DFT results

Compound & System & Method & Remark & Dissociation energy at 0 K [eV] \\
\hline
gas-phase dissociation MgPhCl⁻ → MgPh⁻ + Cl & - & ωB97M-V//ωB97X-D3(BJ) & not checked against measurements & 4.41 \\
gas-phase dissociation Ni(OH)(hfac)⁻ → Ni(OH)⁻ + hfac & hfac: hexafluoroacetylacetonato & ωB97M-V//ωB97X-D3(BJ) & not checked against measurements; a ground state's spin is unsure & 5.41 \\
gas-phase dissociation Y(NMe2)2(OH)⁺ → Y(NMe2)2 + OH⁺ & - & ωB97M-V//ωB97X-D3(BJ) & not checked against measurements & 11.50 \\
gas-phase dissociation ScH(tBu)2⁻ (rearranged) → Sc(tBu)2⁻ + H & - & ωB97M-V//ωB97X-D3(BJ) & not checked against measurements & 2.98 \\